Simulation summary

* near-interfacial V_O in an amorphous La2O3/HfO2 bilayer, both layers amorphous, 5.4 Å from interface 1 in a-HfO2, coordinated by 3 Hf: r2SCAN (remark: one site in one model; the glass itself may hold the carrier; not converged with the cell's size; a lower structure may be missing; the same calculation in HSE06 missed its lab check) ε(+2/0) − E_VBM, a-La2O3 3.18 eV
* interstitial H near the interface of amorphous La2O3 on amorphous SiO2, 3.5 Å into the amorphous SiO2 from interface 2, bonded to 1 O at charge +1, bonded to 1 Si at charge -1: TASK (remark: one site in one model; a metastable level in HSE06; its depth differs with its charge; the same calculation in HSE06 missed its lab check) ε(0/-1) − E_VBM, a-La2O3 1.24 eV